DFT results

Calculations on Cm3P2S (space group Immm) with r2SCAN yield a closest curium–phosphorus separation of 2.84 Å and a closest curium–sulfur separation of 2.87 Å.
Calculations on NaAg2CuCl5 (space group Cmc21) with r2SCAN+U+rVV10 yield a nearest-neighbour Cu–Cl distance of 2.19 Å, a nearest-neighbour Ag–Cl distance of 2.62 Å and a nearest-neighbour Na–Cl distance of 2.69 Å.
Calculations on NpTl2Cl4F2 (space group C2/m) with r2SCAN+rVV10 yield a nearest-neighbour Np–F distance of 2.09 Å, a nearest-neighbour Np–Cl distance of 2.65 Å and a nearest-neighbour Tl–F distance of 2.79 Å.
With r2SCAN, we obtain for GdLaO2Te (space group I4mm) a nearest-neighbour Gd–O distance of 2.29 Å, a nearest-neighbour La–O distance of 2.37 Å and a nearest-neighbour Gd–Te distance of 3.51 Å.
With r2SCAN+rVV10, we obtain for Ga3In2As3S3 (space group Pmm2) a nearest-neighbour Ga–S distance of 2.30 Å, a nearest-neighbour In–S distance of 2.39 Å and a nearest-neighbour Ga–As distance of 2.43 Å.
Calculations on SrRhIr (space group Imma) with r2SCAN yield a first-neighbor distance r(Ir–Ir) of 2.64 Å, a nearest-neighbour Rh–Ir distance of 2.73 Å and a nearest-neighbour Sr–Rh distance of 3.14 Å.
With r2SCAN+rVV10, we obtain for V(CN2)F (space group Cmcm) a nearest-neighbour C–N distance of 1.22 Å and a nearest-neighbour V–F distance of 2.00 Å.
With r2SCAN+U, we obtain for InTiF6 (space group P-1) a nearest-neighbour Ti–F distance of 1.96 Å and a nearest-neighbour In–F distance of 2.07 Å.
Calculations on Ba4AsH5 (space group C2/m) with r2SCAN+rVV10 yield a nearest-neighbour Ba–H distance of 2.57 Å and a nearest-neighbour Ba–As distance of 3.13 Å.
With r2SCAN+rVV10, we obtain for Ga2ZnTe3S (space group P1) a nearest-neighbour Ga–S distance of 2.32 Å, a nearest-neighbour Zn–S distance of 2.36 Å and a nearest-neighbour Ga–Te distance of 2.61 Å.
With r2SCAN+U, we obtain for MnTiSnO6 (space group P42nm) a nearest-neighbour Mn–O distance of 1.90 Å, a nearest-neighbour Ti–O distance of 1.95 Å and a nearest-neighbour Sn–O distance of 2.05 Å.
Calculations on Zr13Mg3 (space group Amm2) with r2SCAN yield a first-neighbor distance r(Mg–Mg) of 3.04 Å, a nearest-neighbour Mg–Zr distance of 3.07 Å and a first-neighbor distance r(Zr–Zr) of 3.09 Å.
With r2SCAN, we obtain for SnZn2Ca2 (space group Cmmm) a first-neighbor distance r(Zn–Zn) of 2.59 Å, a nearest-neighbour Zn–Sn distance of 2.87 Å and a nearest-neighbour Ca–Zn distance of 3.04 Å.
With r2SCAN, we obtain for BaCaMgIn (space group F-43m) a nearest-neighbour Ba–In distance of 3.55 Å, a nearest-neighbour Ba–Mg distance of 3.55 Å and a nearest-neighbour Ca–Mg distance of 3.55 Å.
Calculations on NaFeSe2 (space group C2/c) with r2SCAN yield a nearest-neighbour Fe–Se distance of 2.37 Å and a nearest-neighbour Na–Se distance of 2.91 Å.
Calculations on Pt6Co5Fe (space group Immm) with r2SCAN yield a nearest-neighbour Co–Pt distance of 2.65 Å and a nearest-neighbour Fe–Pt distance of 2.65 Å.
Calculations on Pd3CdRb2F12 (space group C2/m) with r2SCAN yield a nearest-neighbour Pd–F distance of 1.93 Å, a nearest-neighbour Cd–F distance of 2.21 Å and a nearest-neighbour Rb–F distance of 3.04 Å.
Calculations on InPtPdTi (space group F-43m) with r2SCAN yield a nearest-neighbour Pd–In distance of 2.78 Å, a nearest-neighbour Ti–Pd distance of 2.78 Å and a nearest-neighbour Ti–Pt distance of 2.78 Å.
With r2SCAN, we obtain for PtMo6Ge (space group Pm-3) a first-neighbor distance r(Mo–Mo) of 2.44 Å, a nearest-neighbour Mo–Ge distance of 2.76 Å and a nearest-neighbour Mo–Pt distance of 2.78 Å.
With r2SCAN, we obtain for SnAg2CaF8 (space group P2/m) a nearest-neighbour Sn–F distance of 1.97 Å, a nearest-neighbour Ca–F distance of 2.24 Å and a nearest-neighbour Ag–F distance of 2.36 Å.
With r2SCAN, we obtain for TiMnSi (space group Pnma) a nearest-neighbour Mn–Si distance of 2.40 Å and a nearest-neighbour Ti–Si distance of 2.60 Å.
With r2SCAN+rVV10, we obtain for BaGaAs (space group Cm) a nearest-neighbour Ga–As distance of 2.64 Å and a nearest-neighbour Ba–As distance of 3.32 Å.
Calculations on Al5PdTi4 (space group P4/mmm) with r2SCAN yield a nearest-neighbour Pd–Al distance of 2.64 Å, a nearest-neighbour Ti–Al distance of 2.81 Å and a first-neighbor distance r(Al–Al) of 2.85 Å.
Calculations on Ga3Pd4Ca2Ge (space group P-4m2) with r2SCAN yield a nearest-neighbour Pd–Ga distance of 2.48 Å, a nearest-neighbour Pd–Ge distance of 2.53 Å and a nearest-neighbour Ca–Pd distance of 3.23 Å.